DFT results

Task: estimate the r²SCAN+rVV10 result for the reaction O-H* + HfCp2Cl2 → O-Hf(C5H5)2Cl* + HCl (HfCp2Cl2 = dichlorobis(cyclopentadienyl)hafnium) on hydroxylated monoclinic ZrO2(-111), with 4.5 bridging OH per nm² (1.33 nm² cell).
Answer: length of the new Hf-O bond in the product 1.91 Å

Q: What does r²SCAN+rVV10 give for the reaction O-H* + Hf(NMe2)4 → O-Hf(NMe2)3* + HNMe2 (Hf(NMe2)4 = tetrakis(dimethylamido)hafnium) on amorphous HfO$_{2}$ surface bearing 6.7 OH groups per nm² (cell footprint 1.19 nm²) (remark: one patch of a glass that a learned potential made)?
A: The length of the new Hf-O bond in the product is 2.14 Å.

Task: estimate the r²SCAN+rVV10 result for the reaction O-H* + Hf(MeCp)2Me2 → O-Hf(MeCp)2Me* + CH4 (Hf(MeCp)2Me2 = dimethylbis(methylcyclopentadienyl)hafnium) on amorphous TiO2 with 4.1 OH per nm² (1.46 nm² cell) (remark: one patch of a glass that a learned potential made).
Answer: length of the new Hf-O bond in the product 2.01 Å

Task: estimate the r²SCAN+rVV10 result for the reaction O-H* + Hf(OMe)4 → O-Hf(OMe)3* + MeOH (first ligand exchange) on α-cristobalite SiO2(101) with 4.9 single silanols per nm² (1.63 nm² cell).
Answer: length of the new Hf-O bond in the product 1.95 Å